Simulation summary

F6 Sr1 Ti1 (R-3, rhombohedral)
functional: r²SCAN
E_form: -3.91 eV/atom

Ba1 Fe2 O6 Sr1 (R-3m, rhombohedral)
functional: PBE+U
E_form: -2.16 eV/atom

B1 C2 U5 (R-3m, rhombohedral)
functional: r²SCAN
E_form: -0.22 eV/atom

Al1 C2 Li1 N4 (Pnnm, orthorhombic)
functional: r²SCAN
E_form: -0.64 eV/atom

Ba1 Cu1 Sc1 Te3 (Cmcm, orthorhombic)
functional: r²SCAN
E_form: -1.36 eV/atom

Ag1 F2 (Cmce, orthorhombic)
functional: r²SCAN
E_form: -1.32 eV/atom
experiment: Ag1 F2 (Pbca): formation enthalpy -354 kJ/mol (298.15 K)

K2 Pt4 Rb1 Tl3 (Cmmm, orthorhombic)
functional: r²SCAN
E_form: -0.16 eV/atom

Mg1 S4 Y2 (Cmc2₁, orthorhombic)
functional: r²SCAN
E_form: -2.18 eV/atom

Be1 Cr6 Ge1 O12 (R3c, rhombohedral)
functional: r2SCAN+U
E_form: -2.32 eV/atom

Al2 O12 W3 (R32, rhombohedral)
functional: GGA-PBE
E_form: -2.38 eV/atom

Ga1 N1 Sr1 (P4/nmm, tetragonal)
functional: r²SCAN
E_form: -0.72 eV/atom

α-BiNbO₄
functional: r²SCAN
E_form: -2.30 eV/atom

B1 Ge1 Sc3 (Cmmm, orthorhombic)
functional: r²SCAN
E_form: -0.54 eV/atom

AgSbI2F6 (P2/m)
functional: r²SCAN
E_form: -1.77 eV/atom

Cs6 Cu4 O9 (Cm, monoclinic)
functional: r²SCAN
E_form: -1.09 eV/atom

F6 In1 Tb1 (Fm-3m, cubic)
functional: r²SCAN
E_form: -3.60 eV/atom

In1 Mn1 Sn2 Te2 (P-3m1, trigonal)
functional: r2SCAN+rVV10
E_form: -0.31 eV/atom

Ir3 Mn1 Si2 (P2₁/m, monoclinic)
functional: r²SCAN
E_form: -0.62 eV/atom

PbThF6 (I41/a)
functional: r2SCAN+rVV10
E_form: -3.59 eV/atom

C5 Ta4 U1 (R-3m, rhombohedral)
functional: r²SCAN
E_form: -0.66 eV/atom

LiCaP (P-62m)
functional: LAK
E_form: -1.14 eV/atom

Fe3 Ge1 N4 (Pmn2₁, orthorhombic)
functional: r²SCAN
E_form: -0.11 eV/atom

Zr6N6I3Cl5 (P1)
functional: r2SCAN+rVV10
E_form: -1.87 eV/atom

Co1 Cs2 F6 K1 (Fm-3m, cubic)
functional: r2SCAN+U
E_form: -2.78 eV/atom